water-solvated [Ca(C5H7O2)(OH)(H2O)3] complex, distorted octahedral, singlet, ligand bound by 2 carbonyl O; ligand, in any protonation state: acetylacetonate | B3LYP-D4/C-PCM with no outer waters | bond length from Ca to the ligand's carbonyl O 2.314 Å | bond length from Ca to hydroxide 2.214 Å | shortest bond length from Ca to water 2.426 Å | longest bond length from Ca to water 2.457 Å